First-principles data

Q: What does r²SCAN+rVV10 give for Ba3SnTeS4 in Cmcm?
A: The average Ba Bader charge is 1.49 e, the average Sn Bader charge is 1.55 e, the average Te Bader charge is -1.37 e and the average S Bader charge is -1.16 e.

Task: estimate the r2SCAN meta-GGA result for V₃MnIr₄ in Cmmm.
Answer: shortest V–Ir bond length 2.57 angstrom and shortest Mn–Ir bond length 2.65 angstrom

Task: estimate the r²SCAN+rVV10 result for C5H9LiO2 in P21/c.
Answer: hole density-of-states effective mass 14 m_0, effective valence band density of states (300 K) 1.3e+21 cm^-3 and E(VB) − E(VB−1) 0.00 eV

Task: estimate the r2SCAN meta-GGA result for LaAuSi in P-6m2.
Answer: volume-normalized absorption cross section of a small nanosphere in water (400–700 nm) 18 μm²/μm³ and volume-normalized absorption cross section of a small nanosphere in water (700–1350 nm) 6.8 μm²/μm³

Q: What does r2SCAN meta-GGA give for CaSc2Au3 in P4/mmm (remark: metallic, and in good metals electrons carry most of the heat)?
A: The electronic thermal conductivity κ_e at room temperature estimated using the Wiedemann-Franz law is 32 W m⁻¹ K⁻¹, the bulk modulus divided by modulus of rigidity is 2.72, the longitudinal wave velocity is 3.70 km/s, the transverse sound velocity is 1.84 km/s, the Debye sound velocity v_D is 2.07 km/s, the Debye temperature θ_D is 224 K and the theoretical minimum κ_L is 0.55 W m⁻¹ K⁻¹.

Q: What does r2SCAN meta-GGA give for Sr₂AgZn₃Si₄ in P-4m2?
A: The color coordinate L* is 73, the CIELAB red-green coordinate a* is 3, the color parameter b* is -6 and the colour coordinate C* (CIELAB) is 7.

Q: What does HSE06 hybrid DFT give for C8H9CuF8N4Sb in P4/nmm?
A: The computed minimum vertical gap between the valence and conduction bands is 3.78 eV and the computed E_g (with SOC) is 3.67 eV.

Q: What does r2SCAN meta-GGA give for KAc(NH₂)₄ in C2/c?
A: The E(VB) − E(VB−1) is 0.04 eV.